Simulation summary

Calculations on Cu substituting for Si at the coincidence interface of tetragonal MoSi2(110) with β-Si3N4(0001) (substituting for Si 0.6 Å from the interface plane, one solute atom per 0.53 nm², matched at 3:1 surface cells, rotated by 29.9°, Si3N4 strained by 3.1% and 2.8%) with r²SCAN (remark: not checked against measurements; an idealized interface, with no sites tried inside the Si3N4) yield a solute binding energy relative to a substitutional site in bulk MoSi$_{2}$, negative if bound of 0.76 eV.

With GGA-PBEsol, we obtain for B substituting for Si at the coincidence interface of tetragonal MoSi$_{2}$(110) with N-terminated TiN(111) (one solute atom per 0.71 nm², matched at 4:9 surface cells, rotated by 0.1°, TiN strained by 0.9% and 0.6%) (remark: not checked against measurements; an idealized interface, with no sites tried inside the TiN; the solute relaxes over 1 Å off that site) a lowest segregation energy, referenced to a substitutional site in bulk MoSi$_{2}$ (negative values favour segregation) of -0.65 eV.

Calculations on Ta substituted for Si at the (211) twin boundary of C11b-type MoSi$_{2}$ (one solute atom per 0.85 nm²) with GGA-PBEsol (remark: not checked against measurements) yield a lowest segregation energy, referenced to a substitutional site in bulk MoSi$_{2}$ (negative values favour segregation) of -2.66 eV.

Calculations on B-for-Si substitution at the CSL interface of tetragonal MoSi$_{2}$(110) and WC-type TaN(0001) (Ta-terminated) (substituting on the most compressed Si site, one solute atom per 0.71 nm², matched at 4:9 surface cells, rotated by 0.1°, TaN strained by 2.8% and 2.5%) with r²SCAN (remark: not checked against measurements; an idealized interface, with no sites tried inside the TaN) yield a solute binding energy relative to a substitutional site in bulk MoSi$_{2}$, negative if bound of -0.35 eV.